When InGaO3 [C2/c, monoclinic] is calculated with r²SCAN, the magnetic moment per atom is 0.00 μ_B/atom.